Simulation summary

When a calcium–fluorine defect pair (Ca_Hf–F_i) in monoclinic HfO2 in P2_1/c, no. 14 is calculated with r2SCAN meta-GGA (remark: Ca_Hf–F_i(-1) can rearrange into a lower defect; the host may rearrange around Ca_Hf–F_i(-1); Ca_Hf–F_i can rearrange into a lower defect), the metastable (−/2−) charge transition level above the VBM is 1.34 eV. When silicon substituting for aluminum (SiAl) in theta-Al2O3 is calculated with r2SCAN meta-GGA, the metastable (+/0) charge transition level above the VBM is 5.34 eV and the metastable (0/−) charge transition level above the VBM is 5.40 eV. We ran HSE06 hybrid DFT on a strontium–fluorine defect pair (Sr_Zr–F_i) in monoclinic O2Zr (remark: Sr_Zr–F_i(-1) can rearrange into a lower defect; the host may rearrange around Sr_Zr–F_i(-1); Sr_Zr–F_i can rearrange into a lower defect) and found that its metastable (−/2−) charge transition level above the VBM is 2.69 eV and its metastable (−/2−) charge transition level below the CBM is 2.52 eV.